Computed values

[r2SCAN] Na4InIr3S8 (R-3m, rhombohedral): barycentre of the filled part of the S 3p band referenced to the valence band edge E_v = -3.42 eV
[r2SCAN+rVV10] Tl2Ag2TiS4 (P4_2/mcm, tetragonal): barycentre of the filled part of the Ti 3d band referenced to the valence band edge E_v = -2.69 eV, per-atom electron population of the occupied S(3p) states = 4.7, barycentre of the filled part of the S 3p band referenced to the valence band edge E_v = -2.76 eV
[r2SCAN] Ag2BiAsS4 (Imma, orthorhombic): barycentre of the filled part of the As 4s band referenced to the valence band edge E_v = -10.73 eV, per-atom electron population of the occupied As(4p) states = 2.5, per-atom electron population of the occupied S(3p) states = 4.7, barycentre of the filled part of the S 3p band referenced to the valence band edge E_v = -3.54 eV
[r2SCAN+rVV10] Rb2MgThTe4 (P2/m): barycentre of the filled part of the Te 5s band referenced to the valence band edge E_v = -9.80 eV, per-atom electron population of the occupied Te(5p) states = 4.9, barycentre of the filled part of the Te 5p band referenced to the valence band edge E_v = -1.42 eV
[r2SCAN+rVV10] CaGa6Te10 (C2, monoclinic): barycentre of the filled part of the Te 5p band referenced to the valence band edge E_v = -2.36 eV
[r2SCAN+rVV10] HgPuI3 (P-1, triclinic): barycentre of the filled part of the I 5p band referenced to the valence band edge E_v = -2.32 eV
[r2SCAN+rVV10] TlZnSbSe3 (P2_1/m, monoclinic): barycentre of the filled part of the Sb 5s band referenced to the valence band edge E_v = -8.29 eV, per-atom electron population of the occupied Sb(5p) states = 2.4, per-atom electron population of the occupied Se(4p) states = 4.7, barycentre of the filled part of the Se 4p band referenced to the valence band edge E_v = -2.62 eV
[r2SCAN+rVV10] Cs3NaTh2S6 (C2/m, monoclinic): barycentre of the filled part of the S 3p band referenced to the valence band edge E_v = -0.92 eV
[r2SCAN+rVV10] ordered Bi2Se2.5S0.5 (C2/m, monoclinic): barycentre of the filled part of the S 3p band referenced to the valence band edge E_v = -3.06 eV
[r2SCAN+rVV10] Tl2PtRh2Se6 (C2/m): barycentre of the filled part of the Rh 4d band referenced to the valence band edge E_v = -2.69 eV, per-atom electron population of the occupied Se(4p) states = 4.3, barycentre of the filled part of the Se 4p band referenced to the valence band edge E_v = -3.56 eV
[r2SCAN+U+rVV10] Ca2MnSnCl8 (P2/m, monoclinic): barycentre of the filled part of the Cl 3p band referenced to the valence band edge E_v = -2.70 eV
[r2SCAN+rVV10] CsNaSnBr6 (P312, trigonal): barycentre of the filled part of the Br 4p band referenced to the valence band edge E_v = -0.97 eV